Simulation summary

Rb2PbO3 (space group Pnma), fluorine atom occupying an oxygen lattice site, crystallographic site 4c, frac. coords. [0.34, 0.25, 0.39] by r2SCAN with HSE06 band edges (remark: further charges may be stable) → no. of unpaired e⁻ (charge +1) 0.00, no. of unpaired e⁻ (charge 0) 1
La3AgO6 (space group P2/m), Hf on La's site, site 2n at 0.39 0.5 0.23 by r2SCAN with HSE06 band edges (remark: further charges may be stable) → no. of unpaired e⁻ (charge +1) 0.00, no. of unpaired e⁻ (charge 0) 1
Ga3AlP4 (space group P-43m), gallium self-interstitial by r2SCAN with HSE06 band edges (remark: further charges may be stable) → no. of unpaired e⁻ (charge +3) 0.00, no. of unpaired e⁻ (charge +2) 1, no. of unpaired e⁻ (charge +1) 0.00
β-Y2Si2O7 (space group C2/m), magnesium atom occupying an yttrium lattice site by r2SCAN with HSE06 band edges (remark: further charges may be stable) → no. of unpaired e⁻ (charge 0) 1, no. of unpaired e⁻ (charge -1) 0.00
Al7BN8 (space group Cm), zirconium atom occupying an aluminum lattice site, 4b position, fractional coordinates 0.34, 0.24, 0.17 by r2SCAN with HSE06 band edges → no. of unpaired e⁻ (charge +1) 0.00, no. of unpaired e⁻ (charge 0) 1, no. of unpaired e⁻ (charge -1) 0.00
Al4CO4 (space group Cmc21), oxygen on the carbon site by r2SCAN with HSE06 band edges → no. of unpaired e⁻ (charge +2) 0.00, no. of unpaired e⁻ (charge +1) 1, no. of unpaired e⁻ (charge 0) 0.00, no. of unpaired e⁻ (charge -1) 1
In6WO12 (space group R-3), interstitial hydrogen atom by r2SCAN with HSE06 band edges (remark: further charges may be stable) → no. of unpaired e⁻ (charge +1) 0.00, no. of unpaired e⁻ (charge 0) 1
Ca3MgO4 (space group Cmmm), La on Ca's site, site 2a at 0 0 0 by r2SCAN with HSE06 band edges (remark: further charges may be stable) → no. of unpaired e⁻ (charge +1) 0.00, no. of unpaired e⁻ (charge 0) 1